DFT results

compound & case & method & remark & result \\
\hline
gas-phase reaction MoOBr3 + H2 → Mo(O)HBr2 + HBr & - & PBE0-D3(BJ) & not checked against measurements & single-step enthalpy barrier at 298 K from separated reactants 99.9 kJ mol⁻¹; entropy of activation at 298 K and 1 bar (elementary step, from separated reactants) -111 J/(mol K) \\
the reaction CH3CCHC* → CH2CCHC* + H* on Ni/Si-terminated NiSi(010) (axes b < a < c) & - & RPBE//rev-vdW-DF2 & - & barrier height from the adsorbed reactant to the transition state 1.15 eV \\
gas-phase dissociative ionization e⁻ + ZrCpH2 → ZrH2 + Cp⁺ + 2 e⁻ & - & PBE0-D3(BJ)//ωB97X-D3(BJ) & not checked against measurements & Eth (thermochemical, 0 K) 12.84 eV \\
reaction Mo(acac)* → Mo* + acac* on Mo(321) & acac: acetylacetonate & harmonic transition-state theory on rev-vdW-DF2 & this method missed its lab check on barriers & base-10 logarithm of the forward reaction rate constant in s⁻¹ at 200 °C 7.7; base-10 logarithm of the forward reaction rate constant in s⁻¹ at 300 °C 8.7; base-10 logarithm of the forward reaction rate constant in s⁻¹ at 400 °C 9.5; log10 of the backward rate constant in site⁻¹ s⁻¹ at 300 °C and unit coverages 8.6 \\
Pca2_1 ZrO2 (001) slab in vacuum (6 cation layers) & polar axis c, with 1 × (O²⁻ added on the positive face and O²⁻ taken off on the negative face) per 27 Å² cell, faces named by its polarization as cut & r²SCAN+rVV10 & not checked against measurements & energy of the uncleaved crystal above the bulk monoclinic phase (space group P21/c) 34.8 meV per cation \\
chlorinated monoclinic HfO2(-111), with 2.3 terminal Cl and 6.9 bridging Cl per nm² & recoil ejection of Cl from the surface, single recoil event of 6.276 eV, Cl knocked outward at 0° to the surface normal, starting 0.69 Å below the highest atom, 2 Cl-Hf bonds to the substrate, 1.31 nm² supercell at 0 K & r²SCAN molecular dynamics & - & sphere-integrated magnetic moment on the Cl after 98.29 fs 0.30 Bohr magnetons \\
180° ferroelectric domain wall parallel to (010) in the polar orthorhombic (Pca2_1) phase of Hf0.5Zr0.5O2 & with the tetragonal pattern reversed and the polar layers in register, which is locally Pbca, cations ordered in planes that alternate along c, at -2% biaxial strain across the polar axis & LDA on r²SCAN+rVV10 geometries & not checked against measurements & DW energy -65.4 mJ/m²; DW motion barrier for a uniform one-step displacement of the whole wall, O confined to its cation tetrahedron 417.2 mJ/m² \\
clean MgO(100) surface & surface Mg atom (bonded to 5 O; 2.2 Å below the adsorbate-free surface's top heavy atom) beside the adsorbed product of the step SiMe3(NMe2) → SiMe3* + NMe2*, 0.71 nm⁻² coverage & r²SCAN+rVV10 & the product may have lower forms & Mg-O bond length (min) 2.03 angstrom; longest Mg–O bond 2.08 angstrom \\
WCl5 on the 0.25 ML hcp-O (2×2) precovered Ru(0001) surface & molecularly adsorbed at 0.99 per nm² & r²SCAN+rVV10 & - & net Bader charge of the adsorbate -0.39 e; adsorbate-induced work function change 0.65 eV; modulus of the adsorbate's Hirshfeld-projected spin magnetic moment 1.04 Bohr magnetons \\
gas-phase reaction Hf(NH2)(NMe2)3 → Hf(NH2)(NMe2)2 + NMe2 & - & a collision-limit estimate on ωB97M-V//PBE0-D3(BJ) & not checked against measurements & log₁₀ of the upper-bound high-pressure-limit rate coefficient in s⁻¹ at 200 °C -23.6; log₁₀ of the upper-bound high-pressure-limit rate coefficient in s⁻¹ at 300 °C -16.1; log₁₀ of the upper-bound high-pressure-limit rate coefficient in s⁻¹ at 400 °C -10.9 \\
brookite-type TiO2 in which cerium replaces 3 of the titanium atoms in 8 formula units & one quasi-random structure, cell and atomic positions fully optimized & DFT (LDA) & the same calculation in r2SCAN+rVV10 missed its lab check; the brookite cell is partly reconstructed; these methods wrongly put other TiO2 phases below rutile; the brookite cell's phonons weren't tested & ΔE_tot w.r.t. the rutile-type phase -112.2 meV per formula unit \\
gaseous i-C3F7OCH3⁻ & doublet, in loosely held pieces, anion of: heptafluoroisopropyl methyl ether & ωB97X-D3(BJ) & - & charge on the O atom from Hirshfeld population analysis (HPA) -0.41 e; lowest Hirshfeld partial charge on any F atom -0.21 e; Hirshfeld charge of the most positive fluorine atom -0.10 e; Hirshfeld spin on O 0.00; unpaired spin population on each fluorine from Hirshfeld analysis 0.00 \\